DFT results

## AlCo5Ti4 (P4/mmm)
PET-OMat-S (machine-learned potential) results
stiffness matrix element C44: 74.69 GPa
ν_VRH: 0.304
longitudinal sound speed in the polycrystalline material: 6.144 km/s
polycrystalline shear wave velocity: 3.258 km/s
Θ_D (elastic): 461.6 K